BaAsP2 [#2] by rVV10 (remark: doubtful: it includes the strain energy of another functional's geometry) -> excess enthalpy over a mechanical mixture of C2/m BaP3 and C2/m BaAs3 16.33 meV atom⁻¹